First-principles data

PET-OMat-S (machine-learned potential) predicts that cubic CoPtSi (F-43m) has an enthalpy of formation of -0.5 eV atom⁻¹.
DFT (PBEsol) predicts that tetragonal AlSc2N3 (I4/mmm) has an enthalpy of formation of -1.7 eV atom⁻¹.
SevenNet-0 (machine-learned potential) predicts that trigonal GeSiO4 (P-3m1) has an enthalpy of formation of -2.2 eV atom⁻¹.
PET-MAD-S 1.6 (machine-learned potential) gives WS3 (P4/nmm) an enthalpy of formation of -0.1 eV atom⁻¹.
PET-OMAD-S (machine-learned potential) predicts that W5MoN6 (Pmm2) has an enthalpy of formation of -0.3 eV atom⁻¹.
MACE-MPA-0 (machine-learned potential) predicts that orthorhombic Ti2CSi (Pmmn) has an enthalpy of formation of -0.6 eV atom⁻¹.
DFT (PBE) predicts that monoclinic CdMgGe2O4 (Pm) has an enthalpy of formation of -1.4 eV atom⁻¹.
revPBE gives rhombohedral zinc metastannate (R32) (optimized starting from the rhombohedral R3 phase) (remark: doubtful: it includes the strain energy of another functional's geometry) an enthalpy of formation of -1.3 eV atom⁻¹.
DFT (LDA) gives hexagonal NbScTe4 (P-6m2) an enthalpy of formation of -0.6 eV atom⁻¹.
AM05 predicts that tetragonal InAlAg2Te4 (I-4) (remark: doubtful: it includes the strain energy of another functional's geometry) has an enthalpy of formation of -0.2 eV atom⁻¹.
DFT (LDA) gives rhombohedral Ge2Si3C3Sn2 (R3m) an enthalpy of formation of 0.3 eV atom⁻¹.
optB88-vdW gives HgZnSe2 (P3m1) an enthalpy of formation of -0.4 eV atom⁻¹.
DFT (PBE) gives WZrS4 (I-4) an enthalpy of formation of -0.6 eV atom⁻¹.
SevenNet-l3i5 (machine-learned potential) predicts that tetragonal CuAl2 (P4/mmm) has an enthalpy of formation of -0.1 eV atom⁻¹. In experiments on CuAl2 (θ, I4/mcm), the formation enthalpy is -40.2 kJ/mol.
rev-vdW-DF2 predicts that rhombohedral HfVCN (R3m) (remark: doubtful: it includes the strain energy of another functional's geometry) has an enthalpy of formation of -1.2 eV atom⁻¹.
MACE-MPA-0 (machine-learned potential) predicts that orthorhombic TiHf3B4 (Cmmm) has an enthalpy of formation of -0.4 eV atom⁻¹.
DFT (PBE) predicts that BaFe4Sb12 (Im-3) has an enthalpy of formation of -0.2 eV atom⁻¹.
DFT (LDA) predicts that monoclinic CdSn3O4 (C2/m) (remark: doubtful: it includes the strain energy of another functional's geometry) has an enthalpy of formation of -1.3 eV atom⁻¹.
DFT (PBEsol) gives monoclinic ZnCd3Te4 (Pm) an enthalpy of formation of -0.4 eV atom⁻¹.
DFT (PBEsol) predicts that tetragonal Ni4Fe3Mn3 (P4/mmm) (remark: doubtful) has an enthalpy of formation of 0.0 eV atom⁻¹.
DFT (PBEsol) gives tetragonal PdCoSi2 (P4/mmm) an enthalpy of formation of -0.4 eV atom⁻¹.
DFT (PBE) gives rhombohedral TaLaBa2O6 (R-3) an enthalpy of formation of -3.1 eV atom⁻¹.
r²SCAN+rVV10 gives rhombohedral Sn3Ge2 (R-3m) (remark: doubtful: it includes the strain energy of another functional's geometry) an enthalpy of formation of 0.4 eV atom⁻¹.
PET-MAD-S 1.6 (machine-learned potential) gives rhombohedral CdBaF2Cl2 (R-3m) an enthalpy of formation of -2.4 eV atom⁻¹.